Computed values

- Cd2Zn5HgS2Te6 (space group Amm2): PBEsol+D3 (remark: doubtful: it includes the strain energy of another functional's geometry) CdHg₃STe₃–CdZn₃STe₃ mixing energy (Pmm2 endmembers as reference) -1.017 meV per atom